Computed values

At the PBEsol level, orthorhombic W3TaMo2Al2 (space group Pmm2, orthorhombic) shows a longitudinal sound speed in the polycrystalline material of 5.687 km/s, a shear sound speed (polycrystalline) of 3.213 km/s and an elastic-constant Debye temperature TD of 427.8 K. According to vdW-DF2, orthorhombic BaEuH2Cl2 (space group Imma, orthorhombic) has a longitudinal sound speed in the polycrystalline material of 3.737 km/s, a shear sound speed (polycrystalline) of 2.082 km/s and an elastic-constant Debye temperature TD of 244.9 K. At the PET-OMAD-S (machine-learned potential) level, cubic Ti4N (space group Pm-3m, cubic) shows a longitudinal sound speed in the polycrystalline material of 6.974 km/s, a shear sound speed (polycrystalline) of 3.619 km/s and an elastic-constant Debye temperature TD of 500.3 K. According to PBEsol, orthorhombic Zr2TiCo3Cu6 (space group Fmmm, orthorhombic) has a longitudinal sound speed in the polycrystalline material of 5.409 km/s, a shear sound speed (polycrystalline) of 2.590 km/s and an elastic-constant Debye temperature TD of 371.3 K. According to PET-OMAD-S (machine-learned potential), cubic NbW3 (space group Fm-3m, cubic) has a longitudinal sound speed in the polycrystalline material of 4.835 km/s, a shear sound speed (polycrystalline) of 2.432 km/s and an elastic-constant Debye temperature TD of 321.6 K. According to PBEsol+D3(BJ), antiperovskite Na3SeH has a longitudinal sound speed in the polycrystalline material of 4.891 km/s, a shear sound speed (polycrystalline) of 3.033 km/s and an elastic-constant Debye temperature TD of 387.2 K. At the PBEsol level, tetragonal dicobalt boride (space group I4/mmm, tetragonal) shows a longitudinal sound speed in the polycrystalline material of 6.682 km/s, a shear sound speed (polycrystalline) of 2.862 km/s and an elastic-constant Debye temperature TD of 460.8 K. According to r2SCAN, TiRu2Si (space group Fm-3m) has a longitudinal sound speed in the polycrystalline material of 7.297 km/s, a shear sound speed (polycrystalline) of 4.133 km/s and an elastic-constant Debye temperature TD of 578.5 K. At the N12 level, Cs2Li2CdHgSe4 (space group C222) shows a longitudinal sound speed in the polycrystalline material of 2.718 km/s, a shear sound speed (polycrystalline) of 1.569 km/s and an elastic-constant Debye temperature TD of 169.8 K. According to PBEsol, orthorhombic SrCaPt2Al6 (space group Amm2, orthorhombic) has a longitudinal sound speed in the polycrystalline material of 4.777 km/s, a shear sound speed (polycrystalline) of 2.493 km/s and an elastic-constant Debye temperature TD of 306.3 K. According to PBEsol, monoclinic InAl5As6 (space group C2, monoclinic) has a longitudinal sound speed in the polycrystalline material of 5.383 km/s, a shear sound speed (polycrystalline) of 3.008 km/s and an elastic-constant Debye temperature TD of 347.5 K. At the PBEsol level, GaAl4PAs4 (space group Imm2) shows a longitudinal sound speed in the polycrystalline material of 5.853 km/s, a shear sound speed (polycrystalline) of 3.312 km/s and an elastic-constant Debye temperature TD of 389.7 K. According to PBEsol, orthorhombic MnCr2TaO8 (space group Cmmm, orthorhombic) (remark: not the ground state) has a longitudinal sound speed in the polycrystalline material of 7.533 km/s, a shear sound speed (polycrystalline) of 3.997 km/s and an elastic-constant Debye temperature TD of 617.6 K. At the PBEsol level, cubic Li4Hf3TiRh4Pb4 (space group P-43m, cubic) shows a longitudinal sound speed in the polycrystalline material of 4.213 km/s, a shear sound speed (polycrystalline) of 2.211 km/s and an elastic-constant Debye temperature TD of 289.0 K. At the HSE06 level, tetragonal Sc2Rh4ZnAgB (space group I4mm, tetragonal) shows a longitudinal sound speed in the polycrystalline material of 5.215 km/s, a shear sound speed (polycrystalline) of 2.519 km/s and an elastic-constant Debye temperature TD of 345.7 K. According to r2SCAN, monoclinic Cd3ZnSTe2Se (space group Pm, monoclinic) has a longitudinal sound speed in the polycrystalline material of 3.575 km/s, a shear sound speed (polycrystalline) of 1.751 km/s and an elastic-constant Debye temperature TD of 190.1 K.